Simulation summary

orthorhombic ZrAg2BaS4 (space group I222, #23); r²SCAN+rVV10 and r²SCAN; mean energy of the longitudinal polar phonons: 23 meV
CdGaSbTe (space group R3m); r²SCAN+rVV10 and r²SCAN; mean energy of the longitudinal polar phonons: 22 meV
LaGaOS2 (space group Pca21); DFT-r2SCAN; mean energy of the longitudinal polar phonons: 42 meV
rhombohedral CsZr2As3O12 (space group R-3c, #167); DFT-r2SCAN; mean energy of the longitudinal polar phonons: 62 meV
tetragonal BeCdS2 (space group I-42d, #122); DFT-r2SCAN; mean energy of the longitudinal polar phonons: 44 meV
Na3PS4 (space group I-43m); DFT-r2SCAN; mean energy of the longitudinal polar phonons: 24 meV
hexagonal LaTeF (space group P-6m2, #187); DFT-r2SCAN; mean energy of the longitudinal polar phonons: 28 meV
ordered inverse spinel SnMg2O4 (space group P4_122, #91); DFT-r2SCAN; mean energy of the longitudinal polar phonons: 80 meV
triclinic In2O5P (space group P-1, #2); DFT-r2SCAN; mean energy of the longitudinal polar phonons: 54 meV
anti-bixbyite Mg3P2; DFT-r2SCAN; mean energy of the longitudinal polar phonons: 48 meV
monoclinic Mg2Ba2As3 (space group C2/m, #12); r²SCAN+rVV10 and r²SCAN; mean energy of the longitudinal polar phonons: 22 meV
trigonal ZnMgSeS (space group P3m1, #156); DFT-r2SCAN; mean energy of the longitudinal polar phonons: 40 meV
orthorhombic Ag2GeTe3 (space group Cmc2_1, #36); r²SCAN+rVV10 and r²SCAN; mean energy of the longitudinal polar phonons: 18 meV
monoclinic SrBa2B2S6 (space group C2/m, #12); r²SCAN+rVV10 and r²SCAN; mean energy of the longitudinal polar phonons: 26 meV
tetragonal CdSiN2 (space group I-42d, #122); DFT-r2SCAN; mean energy of the longitudinal polar phonons: 74 meV
orthorhombic Ga2Se3; r²SCAN+rVV10 and r²SCAN; mean energy of the longitudinal polar phonons: 26 meV
BaSrTeS (space group R3m); r²SCAN+rVV10 and r²SCAN; mean energy of the longitudinal polar phonons: 26 meV
tetragonal BeZn4S5 (space group I-4m2, #119); DFT-r2SCAN; mean energy of the longitudinal polar phonons: 47 meV
3R-WSe2; r²SCAN+rVV10 and r²SCAN; mean energy of the longitudinal polar phonons: 32 meV
BaGe2P2 (space group P42mc); DFT-r2SCAN; mean energy of the longitudinal polar phonons: 22 meV
tetragonal PrRbTe4 (space group P4/nbm, #125); r²SCAN+rVV10 and r²SCAN; mean energy of the longitudinal polar phonons: 16 meV
Ba2MgUO6 (space group Fm-3m); DFT-r2SCAN; mean energy of the longitudinal polar phonons: 52 meV
trigonal Ca2H3Br (space group P-3m1, #164); DFT-r2SCAN; mean energy of the longitudinal polar phonons: 79 meV
cubic WSnO4; DFT-r2SCAN; mean energy of the longitudinal polar phonons: 35 meV